Simulation summary

1. SnS-type monolayer of GeSe at the transition state of uniform polarization reversal, doped by two symmetric gates, carriers at 300 K, atoms held fixed: LDA (remark: not checked against measurements) electronic free energy relative to its polar form with 10×10¹³ holes per cm² 20.90 meV per 4-atom cell, electronic free energy relative to its polar form with 3×10¹³ holes per cm² 19.62 meV per 4-atom cell, electronic free energy relative to its polar form with 1×10¹³ holes per cm² 19.31 meV per 4-atom cell, electronic free energy relative to its polar form with no carriers 19.46 meV per 4-atom cell, electronic free energy relative to its polar form with 1×10¹³ electrons per cm² 16.12 meV per 4-atom cell, electronic free energy relative to its polar form with 3×10¹³ electrons per cm² 9.36 meV per 4-atom cell